{"formula": "Ni5PTe2", "sg": "I4/mmm", "case": "with the lattice vectors of Ni5AsTe2", "xc": "r²SCAN+rVV10", "remark": "without LO-TO splitting", "top optical phonon [cm-1]": 318}